formula  space group  system  theory  remark  result
Hf₀.₅Zr₀.₅O₂ in the tetragonal P42/nmc structure with Mg replacing 6.25% of the cations, charge-balanced by vacancies on 3.12% of the O sites  -  in-plane cell vectors of the polar phase's (001) plane scaled by -2% biaxial strain, own orientation of lowest energy, one special quasi-random Hf₁₅Zr₁₅Mg₂O₆₂ cell  HSE06 on r²SCAN+rVV10 geometries  not checked against measurements  highest filled level relative to the polar Pca21 film's (aligned at the anions) -0.10 eV; lowest empty level relative to the polar Pca21 film's (aligned at the anions) 0.18 eV
hydroxylated monoclinic HfO₂(001) surface bearing 7.6 bridging OH per nm²  -  reaction O-H* + O-InMe2* → (O)2InMe* + CH4 (later ligand exchange; following O-H* + InMe3 → O-InMe2* + CH4; the grafted In is bonded to two O of the surface), 1.06 nm² supercell  RPBE//r²SCAN+rVV10  r2SCAN+rVV10 missed its lab check on barriers  activation barrier 1.06 eV; reverse barrier (from the adsorbed products) 1.58 eV
gas-phase oxidative addition Mo(EtCp)2 + SiH4 → MoH(EtCp)2(SiH3)  -  -  PBE0-D3(BJ)//ωB97X-D3(BJ)  the same calculation in ωB97M-V missed its lab check on activation energies; spin-contaminated  activation enthalpy at 298 K (from separated reactants, singlet path) 33.3 kJ/mol
a-In-Zn-O (cation ratio In:Zn = 2:1)  -  O atom (bonded to 3 In and 2 Zn; to 3 In and 1 Zn without the defect; 2.77 Å from the defect) at an O vacancy holding two H (charge +2; as one H on metal and a hydroxyl; the missing O was bonded to 2 In and 2 Zn; nearest metals Zn at 2.2 Å, In at 2.2 Å, Zn at 2.3 Å, In at 2.6 Å and In at 2.9 Å)  LAK on r²SCAN geometries  such values missed their lab check; a learned potential made the glass; includes a lasting rearrangement of the glass  quadrupole coupling C_Q of ¹⁷O -1.19 MHz
the first intermediate in the aqueous oxidation of the Ga-P bond of Ga(OH)2(H2O)-PH2 (a cluster model of GaP) by H2O2  -  1 further explicit water, etchant at 1 mol/L, multistep oxidation; at this point: with the bond whole and a new group other than water on the metal  ωB97M-V/SMD//B3LYP-D4  -  Ga-P Wiberg bond order (bond to the leaving group) 0.96; intrinsic atomic orbital charge on the central Ga 1.11 e; intrinsic atomic orbital charge on the leaving P -0.20 e
otherwise hydrogen-terminated Si(110) surface  -  loss peak (mostly the Si-H stretch of SiH bonded to three Si) in the infrared difference spectrum (after less before, reacting groups only, field normal to the surface, 20 cm-1 line width) of the step GeCl4(g) → GeCl3* + Cl* (at two bonded surface atoms (bare Si and bare Si)), cell area 1.3 nm²  r²SCAN+rVV10  the product may have lower forms  harmonic wavenumber 2143 cm-1
amorphous In-Ga-Zn-O (In:Ga:Zn = 2:1:1)  -  Ga atom (neighbours O at 1.79, 1.86, 1.87 and 1.92 Å; nearest metal In at 3.02 Å; 3.35 Å from the defect) at interstitial H (charge +1; as a hydroxyl; nearest metals Ga at 2.4 Å, Ga at 2.6 Å, Ga at 2.8 Å, In at 3.1 Å and Zn at 3.1 Å)  r²SCAN ΔSCF  not checked against measurements; a learned potential made the glass; without the cell's charged background, about 0.2 eV higher per unit of positive charge  core-level Ga 2p binding-energy shift (relative to its element's mean in the defect-free film) 0.09 eV
TaSi2  P6222  interstitial P, most stable site, P next to 4 Si and 4 Ta  DFT (r2SCAN)  rough, from a coarse k-mesh  relaxation volume 15.9 Å³